First-principles data

crystal  case  theory  remark  zero-point vibrational energy (ZPVE) [eV]
gaseous HfCp2(OMe)⁻  singlet, anion of: bis(cyclopentadienyl)(methoxo)hafnium  ωB97X-D3(BJ)  more diffuse functions might bind the anion more; the ion is at best metastable  5.633
gaseous Mo(C6H6)(CO)  name: (benzene)(carbonyl)molybdenum  ωB97X-D3(BJ)  -  3.018
gaseous GeMe3(Me-amd)  name: (N,N'-dimethylacetamidinato)trimethylgermane  ωB97X-D3(BJ)  -  6.613
gaseous H2Se  name: hydrogen selenide  ωB97X-D3(BJ)  -  0.377